{"formula": "CrRhCl6", "sg": "C2", "xc": "r2SCAN+U+rVV10", "formation enthalpy [eV atom⁻¹]": -1.1}
{"formula": "Hf2RuGa3", "sg": "P63/mmc", "xc": "r²SCAN", "imaginary part of the dielectric constant due to interband transitions at 0.5 eV": 24, "imaginary part of the dielectric constant due to interband transitions at 0.75 eV": 31, "imaginary part of the dielectric constant due to interband transitions at 1 eV": 31, "imaginary part of the dielectric constant due to interband transitions at 1.25 eV": 30, "imaginary part of the dielectric constant due to interband transitions at 1.5 eV": 23, "imaginary part of the dielectric constant due to interband transitions at 2 eV": 24}
{"formula": "Na3BaEu2BiSb2", "sg": "Amm2", "xc": "r2SCAN+rVV10", "calculated band gap Eg [eV]": 0.3}
{"formula": "BiPt3O6", "sg": "Cmmm", "xc": "r²SCAN", "avg. Im ε_inter for λ from 800 to 2500 nm": 6.8}
{"formula": "Ta3VMn4", "sg": "P4/mmm", "xc": "r²SCAN", "unscreened plasma frequency [eV]": 4.06, "RMS Fermi velocity [×10⁵ m/s]": 4.81, "ρ·λ [×10⁻¹⁶ Ω m²]": 15.3, "minimum unscreened plasma frequency [eV]": 2.79, "ħω_p (max) [eV]": 4.57, "product of resistivity and electron mean free path along the most favourable axis [×10⁻¹⁶ Ω m²]": 12.1}
{"formula": "Hf2CoPt", "sg": "Cmcm", "xc": "r²SCAN", "theoretical density [g/cm3]": 14.5}
{"formula": "Na3VBr6", "sg": "C2", "xc": "r2SCAN+U+rVV10", "electron effective mass at 8° from [10−1] [m_e]": 6.0, "electron m* (∥ b) [m_e]": 8.3, "electron effective mass at 6° from [101] [m_e]": 10}
{"formula": "C16H15BrN2O2", "sg": "Cc", "xc": "r2SCAN+rVV10 shifted to the HSE06 gap", "long-wavelength limit of the optical refractive index n∞": 1.93, "ε_inf": 3.72, "refractive index at 589 nm": 2.39, "long-wavelength refractive-index anisotropy": 0.572, "double refraction for 589 nm light": 1.514, "direct absorption edge (α = 1 μm⁻¹) [eV]": 2.13}